Simulation summary

Within r²SCAN+rVV10 with HSE06 band edges, Pmc21 AlInN2(010) [wurtzite (10-10)] on P42/nmc HfO2(101), fit 2 is found to have a VBM of the film relative to the substrate of 1.96 eV and a CBM of the film relative to the substrate of -1.83 eV. Within r²SCAN+rVV10 with HSE06 band edges, I4/mmm Ba2PbO4(112) on P63mc InN(0001)A is found to have a VBM of the film relative to the substrate of -0.532 eV and a CBM of the film relative to the substrate of 1.19 eV. Pnnm RuP2(101) on Fm-3m PbSe(100) was studied in r²SCAN+rVV10 with HSE06 band edges, where its VBM of the film relative to the substrate equals 0.0499 eV and its CBM of the film relative to the substrate equals 0.785 eV. Within r²SCAN+rVV10 with HSE06 band edges, the R-3 Y6WO12 (11-20)/F-43m AlP (110) heterojunction is found to have a VBM of the film relative to the substrate of -0.197 eV and a CBM of the film relative to the substrate of 1.96 eV.